HSEsol run on Ra₂SbCl [Fm-3m] finished: calculated band gap = 1.7 eV
r2SCAN meta-GGA run on VLiO₂ [P-6m2], without spin polarization finished: calculated band gap = 1.0 eV
HSEsol run on InZnKAs₂ [I-4m2] finished: calculated band gap = 0.9 eV
r2SCAN meta-GGA run on Cd₂Na₂Si₂O₇ [C2] finished: calculated band gap = 2.9 eV
HSE06 hybrid DFT run on AgLiO₂ [C2/m] finished: calculated band gap = 1.9 eV
r2SCAN+rVV10 run on cesium dichloroiodide [Pa-3] finished: calculated band gap = 2.8 eV
r2SCANh run on BiLi₅O₅ [C2/m] finished: calculated band gap = 3.0 eV
r2SCAN meta-GGA run on OsGaSr₂O₆ [Cmmm] finished: calculated band gap = 1.2 eV
HSE06+D3 run on thallium antimony sulfide [C2/c] finished: calculated band gap = 1.1 eV [measured: TlSbS2 (P-1): band gap = 1.54 eV (300 K, indirect, electroabsorption)]
r2SCAN meta-GGA run on IrZrP [Pnma] finished: calculated band gap = 0.0 eV
HSE06 hybrid DFT run on Mg₉CaO₁₀ [Pmmm] finished: calculated band gap = 6.1 eV
DFT (PBE) run on CsCuMnS2 [I-4m2] finished: calculated band gap = 1.4 eV
HSE06 hybrid DFT run on CdY₂O₄ [Fd-3m] finished: calculated band gap = 4.1 eV
DD-r2SCANH with spin-orbit coupling run on Nb₂Rb₂P₂S₁₁ [P2₁/m] finished: calculated band gap = 2.8 eV
DD-r2SCANH with spin-orbit coupling run on dolomite-type MgSnB₂O₆ finished: calculated band gap = 7.7 eV
HSE06 hybrid DFT run on BaIn2GeS6 [P1] finished: calculated band gap = 3.2 eV
HSE06 hybrid DFT run on rhodium vanadate [Cmcm] finished: calculated band gap = 0.4 eV
HSE06 hybrid DFT run on GeSiF₈ [P-42₁m] finished: calculated band gap = 8.6 eV
r2SCAN meta-GGA run on Ru₃Th₇ [P6₃mc] finished: calculated band gap = 0.0 eV
r2SCAN+rVV10 run on Bi2ScGaO6 [R3] finished: calculated band gap = 3.5 eV
r2SCAN meta-GGA run on CuNi4O5 [C2] finished: calculated band gap = 0.8 eV
DD-r2SCANH with spin-orbit coupling run on strontium hafnate [R-3c] finished: calculated band gap = 6.8 eV [measured: SrHfO3 (cubic perovskite, Pm-3m): band gap = 6.1 eV]
r2SCAN+rVV10 run on Mo₄RbO₁₂ [C2/m] finished: calculated band gap = 0.0 eV
r2SCAN meta-GGA run on GaPtHf [P6₃/mmc] finished: calculated band gap = 0.0 eV
HSEsol run on AlKSiS₄ [I-4] finished: calculated band gap = 5.0 eV
HSE06 hybrid DFT run on BaLiI₃ [R-3c] finished: calculated band gap = 4.1 eV
HSE06 hybrid DFT run on bismuth oxybromide [Pnma] finished: calculated band gap = 3.6 eV [measured: BiOBr (P4/nmm): optical gap = 2.72 eV (powder, Kubelka-Munk plot, indirect (exponent 1/2), UV-vis diffuse reflectance)]
DFT (PBE) run on Fe₂MnCr [P-3m1], without spin polarization finished: calculated band gap = 0.0 eV
r2SCAN+rVV10 run on Al₂NaF₇ [Pmmn] finished: calculated band gap = 7.4 eV
r2SCAN+U run on CrAlBi₂O₆ [R3] finished: calculated band gap = 2.8 eV
HSE06 hybrid DFT run on Al₃Sc₄FeO₁₂ [P-6m2] finished: calculated band gap = 3.4 eV
HSE06 hybrid DFT run on Ca₂PH [R-3m] finished: calculated band gap = 1.8 eV